DFT results

AlCo₃ in Pmmn, #59
functional: LDA
net magnetization: 0.84 Bohr magnetons per atom

NiPdGe₂ in Pmc2₁, #26
functional: PBE
density ρ: 8.507 g/cm³
average nearest-neighbor distance ⟨d_NN⟩: 2.423 Å
unit-cell parameter a: 3.543 Å
b: 6.107 Å
cell parameter along the c axis: 5.600 Å
mean distance d_avg of the 8 nearest atoms from the Ge site: 2.627 Å

ZrPtS2Se2, sheet, +3.2% biaxial strain in its plane
functional: SevenNet-0 (machine-learned potential)
total energy per atom referenced to zero strain: 11.22 meV atom⁻¹
average in-plane stress σ_2D (+ tensile, − compressive): 1.439 N/m

TiTaS₂Se₂ in P3m1, #156
functional: PBE+D3(BJ)
DOS within ~0.2 eV of E_F: 0.518 states/eV per atom

SnGeSi10 in Cm, -3% biaxial strain in the (100) plane
functional: r2SCAN
remark: doubtful
effective mass of electrons: 0.33 m₀

Al₃InP₂As₂ in Pmm2, #25, at 0.5 GPa
functional: BLYP
calculated smallest direct gap: 1.301 eV

bismuth monotelluride in R-3m, #166, -1% biaxial strain in the (0001) plane
functional: PBE
lattice strain perpendicular to the (0001) planes: 1.777 %

HgCaCl₄ in P-4m2, #115
functional: PBE+D3(BJ)
density ρ: 4.112 g/cm³
average nearest-neighbor distance ⟨d_NN⟩: 2.634 Å
unit-cell parameter a: 4.642 Å
cell parameter along the c axis: 7.168 Å
mean distance d_avg of the 4 nearest atoms from the Ca site: 2.642 Å